formula	symmetry	system	method	remark	⁹¹Zr anisotropic hyperfine coupling constant b (A∥ = a + 2b) [MHz]
monoclinic zirconium(IV) oxide	P21/c	As dopant on an O site (As_{O}), charge 0, spin 1/2, on the O site with 3 Zr at a mean 2.09 Å, about C1 symmetry, nucleus: Zr with 6 O at 2.03 to 2.27 Å and 1 As at 2.83 Å, 2.83 Å from the atom with the most spin	r2SCAN on HSE06 geometries	this charge is never the stable one; the isotropic part lacks core polarization; in a test radical the isotropic part was over 25% off the all-electron value	-3.26